compound	space group	method	remark	E_form [eV/atom]
WPt2Ni2	C2/m	BEEF-vdW	doubtful: it includes the strain energy of another functional's geometry	-0.18
Ni8Co3	C2/m, No. 12	GGA-PBEsol	-	0.00
MgHfZn2	Fm-3m	PET-OMat-S (machine-learned potential)	-	-0.13
Zn2MgN2	P-3m1, No. 164	HSE	-	-0.20